Simulation summary

crystal, symmetry, system, functional, result
rhombohedral Nb14Al28C35O, "R3, No. 146", spin-unpolarized, r²SCAN, V/N 11.3 Å³ per atom
InIrO4, P21/c, -, r²SCAN, elongation of the crystal's equilibrium form 1.42; particle flatness (Wulff model) 1.02; area fraction of the dominant facet family in the Wulff shape 56 %; area-weighted mean surface energy from the Wulff construction 1.309 J m⁻²; energy of formation of a 5 nm nanocrystal -1.093 eV atom⁻¹; equilibrium morphology sphericity 0.88